Simulation summary

Formula; Symmetry; Functional; Result
Mo2Nb; Fmmm; DFT-LDA; "density of states within about 0.2 eV of the Fermi level 0.532 states/eV per atom; mean Fermi velocity 8.108 10⁵ m/s"
MgGeN2; P3m1; PBEsol+D3; volume 12.1 Å³ per atom